A Ta_Zr center in ZrZn₃ (Pm3̄m) (site fraction 1/8) was studied in r²SCAN+SOC, where its substitution energy equals 0.80 eV.
Within DFT-PBEsol, a Ti_Sc center (site 3 of 4) in Sc₄GaAl₂N₇ (Cm) (site fraction 1/12) is found to have a substitution energy of 0.40 eV.
A Ni_Fe center in orthorhombic FeB₄ (site fraction 1/8) was studied in DFT-PBEsol, where its substitution energy equals 1.58 eV.
Zr substituting for Nb (15-fold site) in Nb5AlSn2 (C2/c) (1 in 20) was studied in PET-MAD-S 1.6 (machine-learned potential) (remark: doubtful), where its substitution energy equals -0.50 eV.
A B_C center (next to 3 Hf and 3 Zr) in Hf₄Zr₃C₂N₅ (Cm) (site fraction 1/6) was studied in DFT-r2SCAN, where its substitution energy equals 1.11 eV.
Within DFT-r2SCAN, a Pt_Ni center in WNi₄ (C2/m) (site fraction 1/24) is found to have a substitution energy of -0.28 eV.
An Al_In center in Y₆FeIn₂ (P6̄2m) (site fraction 1/6) was studied in MACE-MPA-0 (machine-learned potential), where its substitution energy equals 0.38 eV.
Within DFT-PBEsol, a Rh_Pt center (site 3 of 3) in Pt₃Al (P4/mbm) (site fraction 1/24) is found to have a substitution energy of 0.28 eV.
A P_Se center in Cd₅Se₂Te₃ (Cm) (site fraction 1/6) was studied in SevenNet-l3i5 (machine-learned potential), where its substitution energy equals 1.28 eV.
Within DFT-r2SCAN, a Si_Ga center (10-fold site) in La₃Ga₃Al₈ (Immm) (site fraction 1/9) (remark: doubtful: it includes the strain energy of another functional's geometry) is found to have a substitution energy of 0.47 eV.
Within PBEsol+D3(BJ), a Pb_Sn center in Cd₂SnSiAs₄ (I4̄) (site fraction 1/4) (remark: doubtful: it includes the strain energy of another functional's geometry) is found to have a substitution energy of 0.76 eV.
Within DFT-PBEsol, a Fe_Ru center in Ta₂RuPt (I4/mmm) (site fraction 1/8) is found to have a substitution energy of 0.63 eV.